DFT results

CNb (P6₃/mmc) by DFT-PBEsol -> density 6.750 g/cm³, mean distance to the nearest neighbour 2.123 Å, lattice constant a 3.678 Å, lattice constant c 4.407 Å, mean distance from the Nb site to its 5 nearest neighbours 2.155 Å; vs expt.: CNb (Fm-3m): density 7.788 g/cm³
HfZrTa2Si4 (Pmmm) by DFT-PBEsol -> density 9.452 g/cm³, mean distance to the nearest neighbour 2.624 Å, lattice constant a 3.692 Å, lattice constant b 4.667 Å, lattice constant c 7.585 Å, mean distance from the Ta site to its 12 nearest neighbours 2.849 Å
Au2ClBr (Amm2) by DFT-PBEsol -> density 10.15 g/cm³, mean distance to the nearest neighbour 2.745 Å, lattice constant a 3.560 Å, lattice constant b 4.019 Å, lattice constant c 11.64 Å, mean distance from the Au site to its first shell of neighbours 2.824 Å
ClCs₂HfP (P6̄m2) by DFT-r2SCAN -> density 4.236 g/cm³, mean distance to the nearest neighbour 3.070 Å, lattice constant a 4.414 Å, lattice constant c 11.87 Å, mean distance from the Hf site to its 3 nearest neighbours 2.548 Å
Ge₂Ni₇Si₂ (P3m1) by DFT (LDA) -> density 8.186 g/cm³, mean distance to the nearest neighbour 2.284 Å, lattice constant a 3.847 Å, lattice constant c 9.691 Å, mean distance from the Ni site to its first shell of neighbours 2.485 Å
AuBiSe₂ (P3m1) by DFT-PBEsol -> density 8.172 g/cm³, mean distance to the nearest neighbour 2.699 Å, lattice constant a 4.319 Å, lattice constant c 7.092 Å, mean distance from the Se site to its first shell of neighbours 2.768 Å
Br₂Pb (R3̄m), starting from R3̄m structure 2 by rVV10 -> density 5.721 g/cm³, mean distance to the nearest neighbour 3.083 Å, lattice constant a 4.460 Å, lattice constant c 37.10 Å, shortest distance from Pb to another atom 3.083 Å; vs expt.: Br2Pb (Pnma): density 6.7 g/cm³
CdINZn (R3m) by DFT-r2SCAN -> density 6.957 g/cm³, mean distance to the nearest neighbour 2.462 Å, lattice constant a 3.597 Å, lattice constant c 20.37 Å, mean distance from the Cd site to its 3 nearest neighbours 2.502 Å
N₃TaW₂ (P6̄m2) by DFT (LDA) -> density 16.32 g/cm³, mean distance to the nearest neighbour 2.171 Å, lattice constant a 2.855 Å, lattice constant c 8.511 Å, mean distance from the W site to its 6 nearest neighbours 2.167 Å
Al₃As₂BSb₂ (Amm2) by DFT-PBEsol -> density 4.332 g/cm³, mean distance to the nearest neighbour 2.368 Å, lattice constant a 4.023 Å, lattice constant b 8.048 Å, lattice constant c 11.49 Å, mean distance from the B site to its 4 nearest neighbours 2.293 Å
Au₂S₃ (Fdd2) by DFT-PBE -> density 7.569 g/cm³, mean distance to the nearest neighbour 2.367 Å, lattice constant a 11.70 Å, lattice constant b 14.41 Å, lattice constant c 5.105 Å, mean distance from the S site to its first shell of neighbours 2.399 Å; vs expt.: Au2S3 (amorphous): density 8.75 g/cm³
Mg3InAlO6 (R3m) by DFT-PBEsol -> density 3.943 g/cm³, mean distance to the nearest neighbour 1.979 Å, lattice constant a 3.319 Å, lattice constant c 41.15 Å, mean distance from the Mg site to its 4 nearest neighbours 1.990 Å
MoSe₄Ti (P6̄m2) by PBE+D3(BJ) -> density 6.271 g/cm³, mean distance to the nearest neighbour 2.540 Å, lattice constant a 3.356 Å, lattice constant c 12.48 Å, mean distance from the Ti site to its 6 nearest neighbours 2.537 Å
COZr₂ (P4/mmm) by DFT-PBE -> density 6.958 g/cm³, mean distance to the nearest neighbour 2.318 Å
HfO₂ (P6₃mc) by PBE+D3(BJ) -> density 8.808 g/cm³, mean distance to the nearest neighbour 2.098 Å, lattice constant a 3.239 Å, lattice constant c 8.736 Å, mean distance from the O site to its 3 nearest neighbours 2.100 Å; vs expt.: HfO2 (tetragonal, P42/nmc): density 10 g/cm³
ZrSiC2 (P63mc) by DFT-PBEsol -> density 4.508 g/cm³, mean distance to the nearest neighbour 1.951 Å, lattice constant a 3.355 Å, lattice constant c 10.83 Å, mean distance from the Zr site to its 4 nearest neighbours 2.135 Å
SnCdO2 (P4mm) by PBE+D3(BJ) -> density 6.550 g/cm³, mean distance to the nearest neighbour 2.214 Å, lattice constant a 3.950 Å, lattice constant c 4.276 Å, mean distance from the Cd site to its 4 nearest neighbours 2.239 Å
CdSnAs2 (R3m) by DFT-PBEsol -> density 5.604 g/cm³, mean distance to the nearest neighbour 2.605 Å, lattice constant a 4.327 Å, lattice constant c 20.89 Å, mean distance from the As site to its 4 nearest neighbours 2.645 Å; vs expt.: CdSnAs2 (chalcopyrite, I-42d): density 5.72 g/cm³
GePd₃Ru₃Si₂ (P6̄) by DFT-PBE -> density 9.548 g/cm³, mean distance to the nearest neighbour 2.464 Å, lattice constant a 6.387 Å, lattice constant c 3.698 Å, mean distance from the Ru site to its 4 nearest neighbours 2.441 Å
LiPTe₄Zn (I4̄) by DFT-PBEsol -> density 4.833 g/cm³, mean distance to the nearest neighbour 2.527 Å, lattice constant a 6.506 Å, lattice constant c 9.963 Å, mean distance from the Te site to its first shell of neighbours 2.468 Å
P₂Ru₂Y (I4/mmm) by DFT-PBE -> density 7.453 g/cm³, mean distance to the nearest neighbour 2.502 Å, lattice constant a 4.049 Å, lattice constant c 9.594 Å, mean distance from the Y site to its 16 nearest neighbours 3.122 Å
ScB5P6 (Amm2) by PBE+D3(BJ) -> density 2.539 g/cm³, mean distance to the nearest neighbour 1.900 Å, lattice constant a 6.250 Å, lattice constant b 3.247 Å, lattice constant c 18.37 Å, mean distance from the Sc site to its 3 nearest neighbours 2.326 Å
As₄Cs₂GeZn₃ (C222) by DFT-PBEsol -> density 5.491 g/cm³, mean distance to the nearest neighbour 2.749 Å, lattice constant a 5.802 Å, lattice constant b 15.01 Å, lattice constant c 5.794 Å, mean distance from the Cs site to its 20 nearest neighbours 3.995 Å
C₃GeSn₄ (P4̄3m) by DFT-PBE -> density 6.239 g/cm³, mean distance to the nearest neighbour 2.304 Å, lattice constant a 5.375 Å, mean distance from the Sn site to its 4 nearest neighbours 2.332 Å
CuPt-ordered GaAs₀.₅Sb₀.₅ by DFT-PBE -> density 5.195 g/cm³, mean distance to the nearest neighbour 2.542 Å, lattice constant a 4.235 Å, lattice constant c 20.75 Å, mean distance from the Ga site to its 4 nearest neighbours 2.595 Å
Cd₅O₆Zn (P3̄m1) by DFT-PBEsol -> density 8.031 g/cm³, mean distance to the nearest neighbour 2.305 Å, lattice constant a 3.271 Å, lattice constant c 16.14 Å, mean distance from the Cd site to its 6 nearest neighbours 2.345 Å
ordered Ca₀.₅Sr₀.₅Hf₀.₅Ti₀.₅O₃ (Pmm2) by DFT-PBEsol -> density 5.795 g/cm³, mean distance to the nearest neighbour 2.030 Å, lattice constant a 5.568 Å, lattice constant b 5.578 Å, mean distance from the Ca site to its 12 nearest neighbours 2.834 Å
ordered CuIn₀.₇₅Ga₀.₂₅O₂ (C2/m) by DFT-PBEsol -> density 6.358 g/cm³, mean distance to the nearest neighbour 1.902 Å, lattice constant a 11.65 Å, lattice constant b 3.222 Å, lattice constant c 11.21 Å, β of the conventional cell 98.86 °
TiNiSi2 (Pmn21) by DFT-PBEsol -> density 5.326 g/cm³, mean distance to the nearest neighbour 2.399 Å, lattice constant a 3.785 Å, lattice constant b 5.429 Å, lattice constant c 4.938 Å, mean distance from the Ni site to its 7 nearest neighbours 2.408 Å
O₃RuSb (R3c) by DFT-PBEsol -> density 7.980 g/cm³, mean distance to the nearest neighbour 2.076 Å, lattice constant a 5.679 Å, lattice constant c 12.11 Å, mean distance from the Sb site to its 6 nearest neighbours 2.307 Å
CuO₂Zn (R3̄m), at 12 GPa by DFT-PBEsol -> density 7.448 g/cm³, mean distance to the nearest neighbour 2.077 Å, shortest distance from Cu to another atom 2.079 Å
MoReTe₄ (P6̄m2) by rev-vdW-DF2 -> density 8.603 g/cm³, mean distance to the nearest neighbour 2.719 Å, lattice constant a 3.587 Å, lattice constant c 13.73 Å, mean distance from the Re site to its 6 nearest neighbours 2.696 Å